formula	system	functional	remark	result
a free-standing (100) film of 8 cation layers cut from non-polar orthorhombic (Pbcn) ZrO2	indexed on a 5.0 × 5.6 × 5.2 Å cell, bare	one-shot HSE06 on r2SCAN+rVV10 orbitals and geometries	not checked against measurements; the Pbcn crystal isn't quite a minimum; it may have no barrier to the lower form; only metastable; the k-mesh can miss a band edge	bulk-referenced electron affinity (average of the two surfaces) 2.46 eV
unsupported 8-cation-layer (011) slab cleaved from ferroelectric o-Hf0.5Zr0.5O2 (Pca21)	polar axis c, Hf and Zr in alternate planes, with 1 × (O²⁻ added on the positive face and O²⁻ taken off on the negative face) per 37 Å² cell	one-shot HSE06 on r2SCAN+rVV10 orbitals and geometries	not checked against measurements; it may have no barrier to the lower form; only metastable; the k-mesh can miss a band edge	electron affinity from the bulk CBM at the positive polar surface 2.18 eV; electron affinity from the bulk CBM at the negative polar surface 0.72 eV
unsupported 8-cation-layer (011) slab cleaved from ferroelectric o-HfO2 (Pca21)	polar axis along c, 3 HF adsorbed on each surface per 37 Å² cell	one-shot HSE06 on r2SCAN+rVV10 orbitals and geometries	not checked against measurements; sensitive to the arrangement of H; the k-mesh can miss a band edge	electron affinity from the bulk CBM at the positive polar surface 1.29 eV; electron affinity from the bulk CBM at the negative polar surface 3.05 eV